Computed values

formula, case, theory, remark, "mean ICOHP per F–Si bond, added F with 1 Si neighbours [eV]", mean F-Si bond order (ICOBI) for added F bonded to 1 Si
"F-covered 4H-SiC(11-20) (bare starting surface, 22.4 F nm⁻²)", surface area of 1.07 nm² per cell, r2SCAN+rVV10, "a rebuilt layer, which a real surface needn't reach; from a provisional projection", -9.00, 0.68